According to GGA-PBEsol, TiMnCo4Pb2 in No. 129 has an E_form of 0.1 eV per atom.
At the GGA-PBEsol level, Cu3Co5 in Pmm2 shows an E_form of 0.1 eV per atom.
According to TM, BaIrPbO6 in No. 149 has an E_form of -1.3 eV per atom.
At the r²SCAN level, Ag4Si2TeSe5 in No. 8 shows an E_form of -0.3 eV per atom.